{"compound": "Ga7Li2", "space_group": "Cm, no. 8", "method": "DFT-HSE06", "calculated bandgap energy [eV]": 0.3}